With r2SCAN shifted to the HSE06 gap, we obtain for AlGa2N3 in No. 44 a direct absorption onset at α = 1 μm⁻¹ of 3.81 eV, a calculated blueshift of the absorption onset from the bandgap of 0.04 eV, a direct absorption onset at α = 10 μm⁻¹ of 4.67 eV, a coefficient of direct absorption for 589 nm light of 0.00 per μm and a η_max of an ideal 0.5 μm thick solar cell (direct transitions only) of 0.3 %. Calculations on Ag2F4Mg in No. 65 with r2SCAN shifted to the HSE06 gap yield a direct absorption onset at α = 1 μm⁻¹ of 3.86 eV, a calculated blueshift of the absorption onset from the bandgap of 0.62 eV, a direct absorption onset at α = 10 μm⁻¹ of 6.07 eV, a coefficient of direct absorption for 589 nm light of 0.00 per μm and a η_max of an ideal 0.5 μm thick solar cell (direct transitions only) of 0.6 %. With r2SCAN+U+rVV10 shifted to the HSE06 gap, we obtain for Cl4FK2V in No. 123 a direct absorption onset at α = 1 μm⁻¹ of 4.30 eV, a calculated blueshift of the absorption onset from the bandgap of 1.10 eV, a direct absorption onset at α = 10 μm⁻¹ of 4.65 eV, a coefficient of direct absorption for 589 nm light of 0.00 per μm and a η_max of an ideal 0.5 μm thick solar cell (direct transitions only) of 0.0 %. With r2SCAN+rVV10 shifted to the HSE06 gap, we obtain for C8H2I3NO4Pb in No. 144 a direct absorption onset at α = 1 μm⁻¹ of 3.61 eV, a calculated blueshift of the absorption onset from the bandgap of 0.36 eV, a direct absorption onset at α = 10 μm⁻¹ of 4.11 eV, a coefficient of direct absorption for 589 nm light of 0.00 per μm and a η_max of an ideal 0.5 μm thick solar cell (direct transitions only) of 1.1 %. Calculations on LiAgTiF6 in P-31c with r2SCAN shifted to the HSE06 gap yield a direct absorption onset at α = 1 μm⁻¹ of 4.20 eV, a calculated blueshift of the absorption onset from the bandgap of 0.05 eV, a direct absorption onset at α = 10 μm⁻¹ of 4.27 eV, a coefficient of direct absorption for 589 nm light of 0.00 per μm and a η_max of an ideal 0.5 μm thick solar cell (direct transitions only) of 0.0 %. Calculations on C19H13NO in No. 2 with r2SCAN+rVV10 shifted to the HSE06 gap yield a direct absorption onset at α = 1 μm⁻¹ of 3.13 eV, a calculated blueshift of the absorption onset from the bandgap of 0.05 eV, a direct absorption onset at α = 10 μm⁻¹ of 3.29 eV, a coefficient of direct absorption for 589 nm light of 0.00 per μm and a η_max of an ideal 0.5 μm thick solar cell (direct transitions only) of 2.0 %. With r2SCAN+U shifted to the HSE06 gap, we obtain for MoNa4O8Sc3 in No. 166 a direct absorption onset at α = 1 μm⁻¹ of 3.40 eV, a calculated blueshift of the absorption onset from the bandgap of 0.40 eV, a direct absorption onset at α = 10 μm⁻¹ of 5.42 eV, a coefficient of direct absorption for 589 nm light of 0.00 per μm and a η_max of an ideal 0.5 μm thick solar cell (direct transitions only) of 1.7 %. With r2SCAN shifted to the HSE06 gap, we obtain for CsAlH4 in Pnma a direct absorption onset at α = 1 μm⁻¹ of 6.25 eV, a calculated blueshift of the absorption onset from the bandgap of 0.04 eV, a direct absorption onset at α = 10 μm⁻¹ of 6.34 eV, a coefficient of direct absorption for 589 nm light of 0.00 per μm and a η_max of an ideal 0.5 μm thick solar cell (direct transitions only) of 0.0 %. With r2SCAN shifted to the HSE06 gap, we obtain for BeNa2Se4Si in No. 82 a direct absorption onset at α = 1 μm⁻¹ of 3.86 eV, a calculated blueshift of the absorption onset from the bandgap of 0.17 eV, a direct absorption onset at α = 10 μm⁻¹ of 4.29 eV, a coefficient of direct absorption for 589 nm light of 0.00 per μm and a η_max of an ideal 0.5 μm thick solar cell (direct transitions only) of 0.3 %. With r2SCAN shifted to the HSE06 gap+SOC, we obtain for Cs2Rb3NpO6 in C2/m a direct absorption onset at α = 1 μm⁻¹ of 3.40 eV, a calculated blueshift of the absorption onset from the bandgap of 0.45 eV, a direct absorption onset at α = 10 μm⁻¹ of 4.58 eV, a coefficient of direct absorption for 589 nm light of 0.00 per μm and a η_max of an ideal 0.5 μm thick solar cell (direct transitions only) of 2.1 %. Calculations on C18H8N4O2 in No. 12 with r2SCAN+rVV10 shifted to the HSE06 gap yield a direct absorption onset at α = 1 μm⁻¹ of 3.27 eV, a calculated blueshift of the absorption onset from the bandgap of 0.48 eV, a direct absorption onset at α = 10 μm⁻¹ of 3.59 eV, a coefficient of direct absorption for 589 nm light of 0.00 per μm and a η_max of an ideal 0.5 μm thick solar cell (direct transitions only) of 3.5 %. With r2SCAN+rVV10 shifted to the HSE06 gap, we obtain for Cl6InPbPu in No. 163 a direct absorption onset at α = 1 μm⁻¹ of 3.32 eV, a calculated blueshift of the absorption onset from the bandgap of 0.24 eV, a direct absorption onset at α = 10 μm⁻¹ of 5.65 eV, a coefficient of direct absorption for 589 nm light of 0.00 per μm and a η_max of an ideal 0.5 μm thick solar cell (direct transitions only) of 0.9 %. With r2SCAN+rVV10 shifted to the HSE06 gap, we obtain for CsRbSnF4 in I4mm a direct absorption onset at α = 1 μm⁻¹ of 4.77 eV, a calculated blueshift of the absorption onset from the bandgap of 0.34 eV, a direct absorption onset at α = 10 μm⁻¹ of 4.86 eV, a coefficient of direct absorption for 589 nm light of 0.00 per μm and a η_max of an ideal 0.5 μm thick solar cell (direct transitions only) of 0.0 %. With r2SCAN shifted to the HSE06 gap, we obtain for K2Ac2Ti3O10 in I4/mmm a direct absorption onset at α = 1 μm⁻¹ of 4.20 eV, a calculated blueshift of the absorption onset from the bandgap of 0.67 eV, a direct absorption onset at α = 10 μm⁻¹ of 4.66 eV, a coefficient of direct absorption for 589 nm light of 0.00 per μm and a η_max of an ideal 0.5 μm thick solar cell (direct transitions only) of 0.2 %. Calculations on K4S6SiSn in No. 1 with r2SCAN+rVV10 shifted to the HSE06 gap yield a direct absorption onset at α = 1 μm⁻¹ of 3.75 eV, a calculated blueshift of the absorption onset from the bandgap of 0.16 eV, a direct absorption onset at α = 10 μm⁻¹ of 4.35 eV, a coefficient of direct absorption for 589 nm light of 0.00 per μm and a η_max of an ideal 0.5 μm thick solar cell (direct transitions only) of 0.4 %. With r2SCAN shifted to the HSE06 gap, we obtain for F7H4NSnZr in No. 53 a direct absorption onset at α = 1 μm⁻¹ of 5.43 eV, a calculated blueshift of the absorption onset from the bandgap of 0.21 eV, a direct absorption onset at α = 10 μm⁻¹ of 5.96 eV, a coefficient of direct absorption for 589 nm light of 0.00 per μm and a η_max of an ideal 0.5 μm thick solar cell (direct transitions only) of 0.0 %. Calculations on ZrTiO4 in P2/c with r2SCAN shifted to the HSE06 gap yield a direct absorption onset at α = 1 μm⁻¹ of 5.10 eV, a calculated blueshift of the absorption onset from the bandgap of 0.35 eV, a direct absorption onset at α = 10 μm⁻¹ of 5.22 eV, a coefficient of direct absorption for 589 nm light of 0.00 per μm and a η_max of an ideal 0.5 μm thick solar cell (direct transitions only) of 0.0 %. Calculations on C26H28CdN4O8 in No. 2 with r2SCAN+rVV10 shifted to the HSE06 gap yield a direct absorption onset at α = 1 μm⁻¹ of 4.00 eV, a calculated blueshift of the absorption onset from the bandgap of 0.32 eV, a direct absorption onset at α = 10 μm⁻¹ of 4.73 eV, a coefficient of direct absorption for 589 nm light of 0.00 per μm and a η_max of an ideal 0.5 μm thick solar cell (direct transitions only) of 0.2 %. Calculations on SrBr2·H2O in No. 62 with r2SCAN shifted to the HSE06 gap yield a direct absorption onset at α = 1 μm⁻¹ of 5.61 eV, a calculated blueshift of the absorption onset from the bandgap of 0.10 eV, a direct absorption onset at α = 10 μm⁻¹ of 6.53 eV, a coefficient of direct absorption for 589 nm light of 0.00 per μm and a η_max of an ideal 0.5 μm thick solar cell (direct transitions only) of 0.0 %. Calculations on C4CdMg3O12 in No. 155 with r2SCAN shifted to the HSE06 gap yield a direct absorption onset at α = 1 μm⁻¹ of 6.22 eV, a calculated blueshift of the absorption onset from the bandgap of 0.43 eV, a direct absorption onset at α = 10 μm⁻¹ of 7.32 eV, a coefficient of direct absorption for 589 nm light of 0.00 per μm and a η_max of an ideal 0.5 μm thick solar cell (direct transitions only) of 0.0 %. Calculations on C11H13NO3S in No. 2 with r2SCAN+rVV10 shifted to the HSE06 gap yield a direct absorption onset at α = 1 μm⁻¹ of 4.81 eV, a calculated blueshift of the absorption onset from the bandgap of 0.22 eV, a direct absorption onset at α = 10 μm⁻¹ of 4.93 eV, a coefficient of direct absorption for 589 nm light of 0.00 per μm and a η_max of an ideal 0.5 μm thick solar cell (direct transitions only) of 0.0 %. Calculations on C7H4CdN4O3 in No. 14 with r2SCAN+rVV10 shifted to the HSE06 gap yield a direct absorption onset at α = 1 μm⁻¹ of 4.54 eV, a calculated blueshift of the absorption onset from the bandgap of 0.03 eV, a direct absorption onset at α = 10 μm⁻¹ of 4.61 eV, a coefficient of direct absorption for 589 nm light of 0.00 per μm and a η_max of an ideal 0.5 μm thick solar cell (direct transitions only) of 0.0 %. Calculations on Na3LiSn2O6 in C2/m with r2SCAN shifted to the HSE06 gap yield a direct absorption onset at α = 1 μm⁻¹ of 4.72 eV, a calculated blueshift of the absorption onset from the bandgap of 0.22 eV, a direct absorption onset at α = 10 μm⁻¹ of 5.21 eV, a coefficient of direct absorption for 589 nm light of 0.00 per μm and a η_max of an ideal 0.5 μm thick solar cell (direct transitions only) of 0.0 %. Calculations on C6H4HgN4S2 in No. 15 with r2SCAN+rVV10 shifted to the HSE06 gap yield a direct absorption onset at α = 1 μm⁻¹ of 3.72 eV, a calculated blueshift of the absorption onset from the bandgap of 0.23 eV, a direct absorption onset at α = 10 μm⁻¹ of 4.72 eV, a coefficient of direct absorption for 589 nm light of 0.00 per μm and a η_max of an ideal 0.5 μm thick solar cell (direct transitions only) of 0.5 %. With r2SCAN+U shifted to the HSE06 gap, we obtain for Na4FeSbO6 in C2 a direct absorption onset at α = 1 μm⁻¹ of 3.94 eV, a calculated blueshift of the absorption onset from the bandgap of 0.23 eV, a direct absorption onset at α = 10 μm⁻¹ of 4.68 eV, a coefficient of direct absorption for 589 nm light of 0.00 per μm and a η_max of an ideal 0.5 μm thick solar cell (direct transitions only) of 0.1 %. With r2SCAN+rVV10 shifted to the HSE06 gap, we obtain for Br6SbTl3 in No. 84 a direct absorption onset at α = 1 μm⁻¹ of 2.87 eV, a calculated blueshift of the absorption onset from the bandgap of 0.24 eV, a direct absorption onset at α = 10 μm⁻¹ of 3.03 eV, a coefficient of direct absorption for 589 nm light of 0.00 per μm and a η_max of an ideal 0.5 μm thick solar cell (direct transitions only) of 5.5 %. Calculations on olivine-type lithium magnesium orthophosphate with r2SCAN shifted to the HSE06 gap yield a direct absorption onset at α = 1 μm⁻¹ of 8.51 eV, a calculated blueshift of the absorption onset from the bandgap of 0.91 eV, a direct absorption onset at α = 10 μm⁻¹ of 9.18 eV, a coefficient of direct absorption for 589 nm light of 0.00 per μm and a η_max of an ideal 0.5 μm thick solar cell (direct transitions only) of 0.0 %. Calculations on KGdS2 in R-3m with r2SCAN+rVV10 shifted to the HSE06 gap yield a direct absorption onset at α = 1 μm⁻¹ of 3.57 eV, a calculated blueshift of the absorption onset from the bandgap of 0.33 eV, a direct absorption onset at α = 10 μm⁻¹ of 3.88 eV, a coefficient of direct absorption for 589 nm light of 0.00 per μm and a η_max of an ideal 0.5 μm thick solar cell (direct transitions only) of 1.3 %. With r2SCAN+rVV10 shifted to the HSE06 gap, we obtain for C14H13Cl2NO4 in No. 2 a direct absorption onset at α = 1 μm⁻¹ of 5.15 eV, a calculated blueshift of the absorption onset from the bandgap of 0.01 eV, a direct absorption onset at α = 10 μm⁻¹ of 5.16 eV, a coefficient of direct absorption for 589 nm light of 0.00 per μm and a η_max of an ideal 0.5 μm thick solar cell (direct transitions only) of 0.0 %. With r2SCAN+U shifted to the HSE06 gap, we obtain for F8Ni2Sr in No. 5 a direct absorption onset at α = 1 μm⁻¹ of 2.94 eV, a calculated blueshift of the absorption onset from the bandgap of 0.08 eV, a direct absorption onset at α = 10 μm⁻¹ of 3.55 eV, a coefficient of direct absorption for 589 nm light of 0.00 per μm and a η_max of an ideal 0.5 μm thick solar cell (direct transitions only) of 5.1 %. Calculations on Ga3RbS5 in No. 14 with r2SCAN+rVV10 shifted to the HSE06 gap yield a direct absorption onset at α = 1 μm⁻¹ of 3.94 eV, a calculated blueshift of the absorption onset from the bandgap of 0.16 eV, a direct absorption onset at α = 10 μm⁻¹ of 4.52 eV, a coefficient of direct absorption for 589 nm light of 0.00 per μm and a η_max of an ideal 0.5 μm thick solar cell (direct transitions only) of 0.1 %. With r2SCAN+U shifted to the HSE06 gap, we obtain for CoO8RbSe2 in No. 2 a direct absorption onset at α = 1 μm⁻¹ of 2.95 eV, a calculated blueshift of the absorption onset from the bandgap of 0.13 eV, a direct absorption onset at α = 10 μm⁻¹ of 3.24 eV, a coefficient of direct absorption for 589 nm light of 0.00 per μm and a η_max of an ideal 0.5 μm thick solar cell (direct transitions only) of 5.0 %.